La2Ni3RuGe4 (P-4m2)
functional: r2SCAN meta-GGA
colour CIELAB (L*): 77
colour CIELAB (a*): -1
colour CIELAB (b*): 8
colour CIELAB (C*): 8

ErNiGe (Pnma)
functional: r2SCAN meta-GGA
colour CIELAB (L*): 73
colour CIELAB (a*): 2
colour CIELAB (b*): 5
colour CIELAB (C*): 5

Hf4GeSiC2 (P-6m2)
functional: r2SCAN meta-GGA
colour CIELAB (L*): 76
colour CIELAB (a*): -1
colour CIELAB (b*): -1
colour CIELAB (C*): 1

ZrCo2Zn (Fm-3m)
functional: r2SCAN meta-GGA
colour CIELAB (L*): 77
colour CIELAB (a*): 2
colour CIELAB (b*): -2
colour CIELAB (C*): 3